[a mean-field microkinetic model on rev-vdW-DF2 (worse than guessing on published processes)] Ru(acac)3/O₃ thermal ALD process for Ru on Ru(101̄5), doses: 10 Pa for 2 s then 100 Pa for 10 s, with 5 s purges, acac: acetylacetonate (remark: this model missed its lab check; every site acts as a step edge in the model; the precursor already loosens a ligand as it lands; the model has no sink for the precursor's carbon, so any that stays limits growth; saturation is unsure, as dense layers rebuild the surface; rests on which adsorbates are assumed to crowd each other; the precursor may go on decomposing, so the real window may end far lower; the film may be impure; near this end, a gap in growth may be false, as a full layer can jam in the model): lowest temperature of the ALD window (scanned from 50 to 400 °C) = 200 °C
[a mean-field microkinetic model on r²SCAN+rVV10//rev-vdW-DF2 (worse than guessing on published processes)] thermal atomic layer deposition of Rh on Rh(111) using [RhCl(PF₃)₂]2 and NH₃, doses: 10 Pa for 2 s then 100 Pa for 10 s, with 5 s purges (remark: this model missed its lab check; depends on steps whose barriers are unknown; the slab's lower magnetic state isn't used): lowest temperature of the ALD window (scanned from 50 to 400 °C) = 325 °C, highest temperature of the ALD window (scanned from 50 to 400 °C) = 400 °C